DFT results

Mo migration by the interstitial mechanism in 4H-SiC (P63mc) (path: the lowest for long-range travel within one plane, charge +1) was studied in r²SCAN (remark: a rival form or path lies close; the supercell may bias an open shell's anisotropy; not checked against measurements), where its dE_m/dε for in-plane biaxial strain, (001) plane (ε > 0 in tension) equals -11 meV/%, its lower limit over orientations of the slope of hopping barrier versus tensile strain, uniaxial loading along [100] equals -57 meV/% and its maximum strain derivative of the migration barrier over orientations, uniaxial stress along [100] (tensile strain positive) equals 53 meV/%.